| Formula | Symmetry | Theory | Rms displacement along one axis at 298 K (Ag) [Å] | Rms displacement along one axis at 298 K (Sr) [Å] | Rms displacement along one axis at 298 K (O) [Å] |
|---|---|---|---|---|---|
| Sr5Ag2O8 | I4/mmm | r²SCAN | 0.073 | 0.090 | 0.092 |